crystal	symmetry	case	functional	remark	result
rhombohedral Co-Pt-Cu compound Co$_2$Pt$_3$Cu$_2$	R3m, no. 160	-	PBEsol	doubtful	lattice parameter along the a axis 2.662 Å; cell length c 44.31 Å; density 15.20 g/cc; average nearest-neighbor distance 2.550 Å
hexagonal GeNi$_3$SiTi	P-6m2, no. 187	-	r2SCAN	-	density 7.223 g/cc; average nearest-neighbor distance 2.412 Å; lattice parameter along the a axis 4.148 Å; cell length c 5.009 Å; avg. NN distance at the Ti site (11 neighbors) 2.590 Å
monoclinic Ti-Au-Ag compound TiAu$_2$Ag$_6$	C2/m, no. 12	-	r2SCAN	-	heat of formation -0.1 eV per atom
BaBF5	Pmn21	+0.5% biaxial strain in the (001) plane	PBEsol	-	mean atomic volume 14 A^3/atom